DFT results

At the r2SCAN ΔSCF level, an O atom (neighbours Zn at 2.00 Å (which has 4 O), In at 2.02 Å (5 O), In at 2.11 Å (6 O); 2.62 Å from the defect) at an O vacancy holding two H (charge 0; as two H on metals; the missing O was bonded to 2 In and 1 Ga; nearest metals Ga at 1.9 Å, In at 2.0 Å, In at 2.5 Å, Zn at 3.1 Å and Ga at 3.4 Å) in a-InGaZnO4 model prepared by cooling at 3 K/ps (remark: not checked against measurements; a learned potential made the glass) shows an O 1s XPS binding energy shift vs. the mean over O atoms in the defect-free film of -0.68 eV.
According to HSE06-D3(BJ)//r2SCAN+rVV10, the reaction O-H* + Ru(EtCp)(dmpd) → O-Ru(dmpd)* + EtCpH (first ligand exchange; dmpd = 2,4-dimethylpentadienyl) on hydroxylated (101) surface of α-cristobalite SiO2, 4.9 OH nm⁻², all single silanols (slab model with a 1.63 nm² lateral cell) (remark: not checked against measurements) has a ΔE_ads before reaction (negative if bound) of -1.17 eV, an energy of reaction between isolated reactants and isolated products of 1.62 eV, a reaction energy at the most stable site found, from separated reactants to separated products of 1.28 eV, a reaction energy excluding product desorption (separated reactants to adsorbed products) of 0.11 eV and an energy of desorption of the gaseous product of 1.51 eV.